r2SCAN+rVV10 gives LaCrSb3 (lanthanum chromium triantimonide) (space group Pbcm, no. 57) an occupation n_5s per Sb atom of 1.6, a centre of gravity of the occupied Sb 5s states with respect to the Fermi energy of -9.41 eV, an occupation n_5p per Sb atom of 3.4 and a centre of gravity of the occupied Sb 5p states with respect to the Fermi energy of -2.84 eV.